Simulation summary

| Formula | Symmetry | System | Theory | Remark | Result |
|---|---|---|---|---|---|
| Mo3S2SeTe3 | Cm, No. 8 | In substitutional on Mo (next to 1 S, 2 Se and 3 Te), substitution level 1/15 | HSEsol | - | total magnetic moment per cell 3 μ_B; maximum site-projected spin moment 0.457 μ_B |
| BeCdHgTe3 | Cm, No. 8 | - | DFT-PBEsol | - | minimum optical phonon frequency ω_min at the Γ point (imaginary modes negative) 29.41 1/cm |
| SiS | Cmc21, No. 36 | - | vdW-DF3-opt2 | - | density of states within about 0.4 eV of the Fermi energy 0.046 states/eV per atom |
| SnPtS4 | P3m1, No. 156 | - | rev-vdW-DF2 | - | unit-cell edge length a 3.621 Å; lattice parameter c 11.15 Å |
| (001)-oriented Ti3Zn2O surface | P4132, No. 213 | film 10.1 angstroms in thickness | WC | - | work function 3.15 eV |
| HfZnGa6 | P4/mmm, No. 123 | neutral Ga antisite on the Hf site, relative to the pure elements, supercell of 32 atoms | SG4 | doubtful: it includes the strain energy of another functional's geometry | defect formation energy 2.10 eV |
| Cu3N | Pm-3m | Cl substituting for N, 1 in 8 | DFT-PBEsol | doubtful: two programs disagree under PBEsol | energy of substitution 0.29 eV |
| CuInHf2O6 | R3, No. 146 | neutral In antisite on the Hf site (site 1 of 2), relative to the pure elements, supercell of 40 atoms | r²SCAN+D3(BJ) | doubtful | defect formation energy 5.66 eV |
| Bi3SeS3 | P21/m | - | rev-vdW-DF2 | doubtful | density of states within about 0.4 eV of the Fermi energy 0.242 states/eV per atom |
| Ge5Si2C | Pm, No. 6 | Al substitutional on Ge (site 4 of 5), 10% Al doping | GFN1-xTB (tight binding) | - | density of states within about 0.4 eV of the Fermi energy 0.371 states/eV per atom |
| (100)-oriented Al2S3 surface | C2/m, No. 12 | film 22.3 angstroms in thickness | hybrid DFT (HSE06) | - | surface energy 0.18 J m-2 |
| Hf6CoZn2 | P-62m, No. 189 | - | DFT-PBEsol | - | formation enthalpy -0.21 eV atom⁻¹ |
| Sn2Si3C4Ge | Imm2, No. 44 | - | mBEEF | - | density of states within about 0.2 eV of the Fermi energy 0.222 states/eV per atom |
| SrAgF4 | I4/mcm | - | SevenNet-l3i5 (machine-learned potential) | - | VRH shear modulus G 21.52 GPa; Young's modulus E in the Hill approximation 57.10 GPa; elastic stiffness constant C11 80.06 GPa; elastic stiffness constant C12 40.92 GPa; elastic stiffness constant C13 41.19 GPa; elastic stiffness constant C33 87.76 GPa |
| CsBH4 | F-43m | (110) surface, 12.8 Å film | DFT (r2SCAN) | - | surface energy 0.19 J m-2 |
| (110)-oriented TiRuRhIn surface | F-43m, No. 216 | film 8.8 angstroms in thickness | HISS | - | density of states within about 0.2 eV of the Fermi energy 0.326 states/eV per atom |
| MgLaPtGe2 | I-4m2, No. 119 | Co substitutional on Pt, substitution level 1/5 | r²SCAN+rVV10 | - | energy of substitution 1.99 eV |
| MnAgIn2Se4 | I-42m | Sb substituting for Se, 1 in 16 | hybrid DFT (HSE06) | - | total magnetic moment per cell 17.79 μ_B; maximum site-projected spin moment 4.457 μ_B |
| In2Al2NAs3 | Amm2 | - | r²SCAN+D3(BJ) | - | density of states within about 0.4 eV of the Fermi energy 0.146 states/eV per atom |
| Au2GaSn2 | Cmc21, No. 36 | - | DFT-PBEsol | - | Debye temperature (elastic) 161.9 K |
| Ti2Cr2AlC3 MAX phase | - | - | DFT-PBEsol | - | density of states within about 0.4 eV of the Fermi energy 0.556 states/eV per atom; spin polarization P close to the Fermi level 18.53 %; VRH shear modulus G 139.4 GPa; Young's modulus E in the Hill approximation 331.7 GPa; elastic stiffness constant C11 369.8 GPa; elastic stiffness constant C12 64.60 GPa |
| (010)-oriented Mg3Zn3S5Se surface | Cm, No. 8 | film 11.8 angstroms in thickness | HSE12 | - | calculated bandgap 4.05 eV |
| CdZn4O5 | I-4m2 | Hg substituting for Zn (site 1 of 2), 1 in 20 | hybrid DFT (HSE06) | doubtful: it includes the strain energy of another functional's geometry | energy of substitution 3.03 eV |
| Sn3Ge7Si2 | C2, No. 5 | neutral Ge-site vacancy (site 4 of 6), relative to the pure elements, supercell of 36 atoms | r²SCAN+SOC | doubtful: it includes the strain energy of another functional's geometry | defect formation energy 1.17 eV |
| Ga2AlBN4 | P-42m, No. 111 | - | hybrid DFT (HSE06) | - | unit-cell edge length a 4.244 Å; lattice parameter c 4.239 Å |
| CaV4O10 | Pm, No. 6 | - | DFT-PBEsol | - | density of states within about 0.4 eV of the Fermi energy 0.256 states/eV per atom; spin polarization P close to the Fermi level 30.26 %; maximum site-projected spin moment 0.407 μ_B |
| TaMn4Rh | F-43m | Cr substituting for Mn, 1 in 16 | DFT (r2SCAN) | - | energy of substitution -0.06 eV |
| (001)-oriented Y4RhNi surface | C2/c, No. 15 | film 7.6 angstroms in thickness | PET-OMat-S (machine-learned potential) | - | surface energy 0.99 J m-2 |
| BaCuZnAl | R3m | neutral H interstitial, 32-atom cell | r²SCAN+D3(BJ) | - | density of states within about 0.4 eV of the Fermi energy 0.457 states/eV per atom |
| Sc2Fe3Ir | R-3m | neutral Ir-on-Fe antisite, 24-atom cell | PBEsol+DMFT | - | largest paramagnetic-state d-shell local moment at long times 1.547 μ_B; instantaneous d-shell moment (maximum over sites) 2.249 μ_B |
| Fe2NiAs | I-4, No. 82 | - | hybrid DFT (HSE06) | - | density of states within about 0.4 eV of the Fermi energy 0.331 states/eV per atom; spin polarization P close to the Fermi level -29.94 %; maximum site-projected spin moment 3.061 μ_B |
| Ti5Nb | Amm2 | (010) surface, 9.8 Å film | DFT-PBEsol | - | surface energy 2.01 J m-2 |